With HSE06, we obtain for BaBiO₆SrTa (Cm) (remark: doubtful: it includes the strain energy of another functional's geometry) an energy of mixing from Ba2BiTaO6 and Sr2BiTaO6 in the C2/m structure of 4.650 meV/atom.